cubic spinel MgV₂O₄(310); r2SCAN (remark: may be polar); specific surface energy 1.67 J/m2
carbonyl diazide (space group Pnma, orthorhombic); HSE06; calculated bandgap 4.94 eV
ZrTi₅N₆ (space group C2/m, monoclinic), compare: mixture; RPBE against the same mixture relaxed again; E_RPBE(compound) − E_RPBE(competing-phase mixture) 31 meV/atom
chalcopyrite BeGeP₂; r2SCAN; atomic volume 17.5 Å³/atom